Calculations on a regular C-C bond near the interface of SiO₂ with the (0001) and (000-1) faces of 4H-SiC (model 4) (1.1 Å into the 4H-SiC from interface 1, the Si face, (0001), of 4H-SiC against SiO2, at a site bonded to 1 C + 3 Si) with HSE06 (remark: one site in one model; the defect moves or rebonds away from this site) yield a net spin moment (charge state +1) of 1 μB, a shortest distance across the vacancy, C-C (charge state +1) of 1.58 Å and a largest Hirshfeld spin of one atom, on C (charge state +1) of 0.57 μB.
Calculations on tungsten on gallium's site with extra fluorine near the interface of amorphous SiO₂ on amorphous InGaZnO₄, model 2 (a-InGaZnO₄ side of interface 1, d = 2.5 Å) with HSE06 (remark: one site in one model) yield a net spin moment (charge state +2) of 0.00 μB.
Calculations on silver ad-atom on a single freestanding sheet of 2H-phase WSe₂ with HSE06 (remark: such sites, shapes and spins missed their lab check) yield a net spin moment (charge +1) of 0.0 μB, a distance from the Ag atom to its nearest neighbour, Se (charge +1) of 2.78 Å, a height of the Ag atom above the sheet's outer atomic plane (charge +1) of 2.02 Å, a Bader charge of the Ag atom (charge +1) of 0.54 e, a net spin moment (charge 0) of 1 μB and a distance from the Ag atom to its nearest neighbour, Se (charge 0) of 3.01 Å.
Calculations on a Ga vacancy with added H near the interface of amorphous Al2O3 on amorphous InGaZnO4 (2.2 Å into the amorphous InGaZnO4 from interface 1) with HSE06 (remark: one site in one model; the passivant doesn't stay bonded at the defect; its depth differs with its charge) yield a net spin moment (charge state +2) of 2 μB, a length of the H atom's shortest bond, to O (charge state +2) of 0.961 Å, an intrinsic atomic orbital (IAO) charge of the H atom (charge state +2) of 0.39 e and a largest Hirshfeld spin of one atom, on O (charge state +2) of 0.96 μB.
Calculations on interstitial H near the interface of SiO2 on Si(001) under 1.5% biaxial tension (site in a-SiO₂ at 5.5 Å from interface no. 1, bound to 1 O in the +1 state and to 1 Si in the -1 state) with HSE06 (remark: one site in one model) yield a net spin moment (charge state -1) of 0.00 μB, a length of the H atom's shortest bond, to Si (charge state -1) of 1.486 Å and an intrinsic atomic orbital (IAO) charge of the H atom (charge state -1) of -0.22 e.